Computed values

CdPb$_3$S$_4$ (R-3m, No. 166)
functional: SevenNet-0 (machine-learned potential)
mean atomic volume: 25.4 Å³/atom